Computed values

According to ωB97M-V/SMD//B3LYP-D4 with no outer waters, the aqueous conversion of [Cu(OH)(H2O)5]²⁺ (octahedral, triplet) to [Cu(OH)(H2O)5]²⁺ (octahedral, singlet) (remark: not checked against measurements; a ligand is largely a radical, so the oxidation state is only formal) has a ΔG⦵ at 25 °C of 68.5 kJ/mol.

According to LDA on rescaled PBEsol geometries, the step along [010] on the Al-ended (100) surface of NiAl (Pm-3m) (unreconstructed, one layer high, from the vicinal (501) surface with terraces 14.3 Å wide, lowest-energy edge termination in PBEsol at midway chemical potentials, whose least coordinated atom is Al with 8 neighbours, with 0.5 fewer Al atoms per period than the crystal and its terraces would have) (remark: the same calculation in r2SCAN+rVV10 missed its lab check; not converged with the slab's thickness or the k-mesh) has a step energy per repeat unit at the midpoint of the pure-element chemical potential limits of 38 meV, a step formation energy β per unit length (chemical potentials halfway between the elemental limits) of 13.4 meV/Å, a nickel-rich step-edge formation energy per repeat (μ_Ni at its pure-element value) of -317 meV and an aluminum-rich step-edge formation energy per repeat (μ_Al at its pure-element value) of 393 meV.